3-layer stack of InSe in AbbA CaaC AbbA stacking, sites lettered from the bottom, anions in capitals, doped by two symmetric gates, carriers at 300 K, atoms held fixed, steps are vacuum above minus below, each extrapolated to the plane midway between the outermost atoms / DFT (LDA) (remark: the same calculation in r2SCAN+rVV10 missed its lab check) / step in electrostatic potential with 3×10¹³ excess electrons per cm² 0.0 mV